Computed values

TiN(001)/a-HfO2/a-SiO2/TiN(001) with 1.7 nm⁻² of excess O, Ti atom (bonded to 1 H at 1.76 Å and 6 N at 2.12 to 2.20 Å; bonded to the added H; 4.2 Å into the electrode from the electrode's outer plane against the amorphous HfO2) at interstitial H (3.2 Å into the electrode from the electrode's outer plane against the amorphous HfO2) in a stack by r2SCAN ΔSCF (remark: atoms' shifts narrowly missed their lab check; one small model of the interface; the stack has a lower, rebuilt form) => Ti 2p core-level shift relative to the same atom in the defect-free structure -0.04 eV